Q: What does DFT (r2SCAN) give for V_Ge near the SiO2/Si0.75Ge0.25(001) interface with Si0.75Ge0.25 coherently strained to Si (6.3 Å into the Si0.75Ge0.25 from interface 1, at a site bonded to 1 Ge + 3 Si) (remark: one site in one model; one charge is only metastable; a nearby site is lower; a lower state of another sort isn't counted; the same calculation in HSE06 missed its lab check)?
A: The (+1/0) charge transition level above the VBM of Si0.75Ge0.25 is -0.20 eV.